Simulation summary

densified amorphous SiO2, one N2 molecule, at one cell's bottleneck, in a ring of 8 Si and 8 O atoms, centred 1.95 Å from the nearest atom of the undisturbed glass, closest contact N to O 2.39 Å; rev-vdW-DF2 on r2SCAN+rVV10 geometries (remark: not checked against measurements; the glass is a bond-switching model); barrier to permeation (highest point of the easiest path through the glass, relative to the free gas): 1.45 eV; barrier to diffusion (highest point of the easiest path through the glass, relative to the lowest site): 1.67 eV